First-principles data

Within LDA, NbSSe (R3m) is found to have a volume of 19.6 Å³/atom.